{"formula": "GaSi2P", "sg": "I-42d", "xc": "HSE06 hybrid DFT", "bulk modulus [GPa]": 88}
{"formula": "Mg₃Zn₄S₇", "sg": "Cm, #8", "case": "neutral V(S) defect (site 7 of 7), 42 atoms per supercell, pure elements as reference", "xc": "DFT (PBEsol)", "defect formation energy [eV]": 3.85}
{"formula": "La₂Ru₂Ga", "sg": "C2/c, #15", "xc": "MACE-MPA-0 (machine-learned potential)", "volume [Å³ per atom]": 22.1}
{"formula": "Ti₅VGa₆", "sg": "Immm, #71", "xc": "PET-OMat-S (machine-learned potential)", "volume [Å³ per atom]": 15.4}
{"formula": "BaAg₂GeSe₄", "sg": "I222, #23", "case": "Ga(Ge) defect, 1/4 substitution", "xc": "r2SCAN meta-GGA", "substitution energy [eV]": -0.72}
{"formula": "PbCdBr₂I₂", "sg": "C2/m, #12", "case": "2D sheet, 1 layer thick", "xc": "HSE06+D3(BJ)", "mean electron mass [electron masses]": 0.70}
{"formula": "Sr3CoPtO6", "sg": "R-3c", "case": "Al substituting for Pt, 1 in 4", "xc": "HSE06 hybrid DFT", "calculated gap between filled and empty levels [eV]": 0.572, "net spin moment of the cell [μB]": 13, "largest spin moment on one atom [μB]": 2.838}
{"formula": "YScPd₄Sn₂", "sg": "R3̄m, #166", "xc": "PET-OMAD-S (machine-learned potential)", "bulk modulus [GPa]": 116}
{"formula": "Rb4TeSSe4", "sg": "Cm", "xc": "MACE-MPA-0 (machine-learned potential)", "volume [Å³ per atom]": 37.0}
{"formula": "MoPd₆Zn", "sg": "P4/mmm, #123", "case": "neutral Zn(Mo) defect, 32 atoms per supercell, pure elements as reference", "xc": "WC", "remark": "doubtful: it includes the strain energy of another functional's geometry", "defect formation energy [eV]": -1.15}
{"formula": "ordered In₃Se₁.₅S₂.₅", "sg": "R3m, #160", "case": "Cd(In) defect (next to 4 S), 1/12 substitution", "xc": "r2SCAN meta-GGA", "density of states within about 0.4 eV of the Fermi level [states/eV per atom]": 0.253}
{"formula": "ordered In₀.₂Al₀.₈P₀.₄As₀.₆", "sg": "Cm, #8", "case": "(010) facet, 6.0-Å-thick slab", "xc": "DFT-LDA", "ionization potential [eV]": 5.51}
{"formula": "SrCrF5", "sg": "C2/c", "xc": "r²SCAN-L", "largest spin moment on one atom [μB]": 2.762}
{"formula": "In₅Ge", "case": "(010)-oriented film, with a thickness of about 8 Å", "xc": "HSE06 hybrid DFT", "remark": "doubtful", "work function [eV]": 3.92}
{"formula": "Ba₂Cd", "sg": "I4/mmm, #139", "case": "(110) facet, 11.9-Å-thick slab", "xc": "r2SCAN meta-GGA", "calculated band gap [eV]": 0.00}
{"formula": "TiW₃", "sg": "R3̄m, #166", "xc": "r²SCAN+rVV10+SOC", "calculated band gap [eV]": 0.00}
{"formula": "Hf₂ZrSeTe₅", "sg": "P3m1, #156", "xc": "optB88-vdW", "density of states within about 0.4 eV of the Fermi level [states/eV per atom]": 0.231}
{"formula": "C₃NH₅Br", "sg": "P1̄, #2", "case": "2D sheet, 1 layer thick", "xc": "r²SCAN+D3(BJ)", "cleavage energy [J/m²]": 0.29}
{"formula": "Mg₂La₃Au₃Sn", "sg": "Amm2, #38", "case": "(010) facet, 6.5-Å-thick slab", "xc": "r2SCAN meta-GGA", "mean distance to the nearest neighbour [Å]": 2.928, "distance between the film's outermost nuclei [Å]": 4.793, "shortest distance between two atoms [Å]": 2.791}
{"formula": "Ag2CdSiSe2Te2", "sg": "Fmm2", "case": "(110) surface, 15.1 Å film", "xc": "r2SCAN meta-GGA", "ionization potential [eV]": 5.47}
{"formula": "CsLiHgF₆", "sg": "P312, #149", "xc": "PET-MAD-S 1.6 (machine-learned potential)", "shear modulus (Hill average) [GPa]": 8.19, "Young's modulus (Hill average) [GPa]": 22.26, "elastic constant C11 [GPa]": 36.86, "elastic constant C12 [GPa]": 21.44, "elastic constant C13 [GPa]": 18.74, "elastic constant C33 [GPa]": 44.32}
{"formula": "Sr₂Au₃Ga₄Sb", "sg": "C222, #21", "case": "In(Ga) defect (site 1 of 3), 1/12 substitution", "xc": "HSE06 hybrid DFT", "density of states within about 0.4 eV of the Fermi level [states/eV per atom]": 0.327}
{"formula": "Mn₃Fe₃PtCo", "sg": "P4mm, #99", "xc": "DFT (PBEsol)", "remark": "doubtful", "volume [Å³ per atom]": 11.0}
{"formula": "HfTa₂NbN₄", "sg": "P3m1, #156", "case": "neutral Hf(Nb) defect, 32 atoms/cell", "xc": "r2SCAN meta-GGA", "mean outward shift of the defect site's first shell of neighbours [Å]": 0.022, "largest shift of a host atom [Å]": 0.024}